{"compound": "BaSrTi2O6", "space_group": "Pm", "method": "DFT-PBE", "remark": "doubtful", "hole mass (harmonic mean over directions) [m_e]": 1.352}
{"compound": "MoSe4Te4W3", "space_group": "Pmm2", "system": "uniaxial strain ∥ [001]: -3%", "method": "rev-vdW-DF2", "remark": "doubtful", "hole mass (harmonic mean over directions) [m_e]": 0.573}
{"compound": "ordered HfS1.5Se0.5", "space_group": "P3m1", "system": "applied [0001]–[11-20] shear of +1.12%", "method": "DFT (LDA)", "hole mass (harmonic mean over directions) [m_e]": 0.280}
{"compound": "aluminum tantalate (AlTaO4)", "space_group": "Cmc2_1", "system": "+2.25% biaxial strain in (001), no Poisson relaxation", "method": "DFT-PBEsol", "remark": "doubtful", "hole mass (harmonic mean over directions) [m_e]": 1.192}
{"compound": "HfO8Si3", "space_group": "C2", "system": "in the unit cell of GeSi3O8", "method": "PBEsol+U", "remark": "doubtful", "hole mass (harmonic mean over directions) [m_e]": 3.008}
{"compound": "Mn4Se3Te", "space_group": "Pmm2", "method": "DFT-r2SCAN", "hole mass (harmonic mean over directions) [m_e]": 0.242, "largest spin moment on one atom [μB]": 4.286}
{"compound": "chalcopyrite magnesium germanium phosphide", "system": "in the unit cell of MgSiP2", "method": "DFT-PBE", "hole mass (harmonic mean over directions) [m_e]": 0.285}
{"compound": "Li6MgF8", "space_group": "Fm-3m", "system": "+2% biaxial strain in the (110) plane", "method": "DFT-PBEsol", "remark": "doubtful", "hole mass (harmonic mean over directions) [m_e]": 3.088}
{"compound": "ordered Sn0.75Ge0.25Se2", "space_group": "P2/m", "method": "r2SCAN+D3(BJ)", "remark": "doubtful: the gap is so narrow that the bands may be inverted", "hole mass (harmonic mean over directions) [m_e]": 0.512}
{"compound": "Rb2Te", "space_group": "P63/mmc", "system": "at 4.5 GPa", "method": "DFT (LDA)", "hole mass (harmonic mean over directions) [m_e]": 0.357}
{"compound": "AuClILi", "space_group": "Pmm2", "method": "PBEsol+D3", "remark": "doubtful", "hole mass (harmonic mean over directions) [m_e]": 0.464}
{"compound": "N8PbSi5", "space_group": "R-3m", "method": "DFT-PBEsol", "remark": "doubtful", "hole mass (harmonic mean over directions) [m_e]": 0.986}